Computed values

At the DFT-r2SCAN level, SmV₂O₆(IO₃) [Pbcm] (remark: 4f levels left out) shows an energy above hull (E_hull) of 6 meV atom⁻¹, a density of 4.84 g cm⁻³ and a formation energy with SOC of -2.239 eV atom⁻¹.

According to DFT-r2SCAN, LaIr3P [I4mm] has a shear modulus of elasticity of 79.0 GPa, a Young's modulus E of 210 GPa, a Poisson's ratio (μ) of 0.33, a density of 14.2 g cm⁻³, an incompressibility K of 207 GPa and a universal anisotropy factor A_U of 0.17.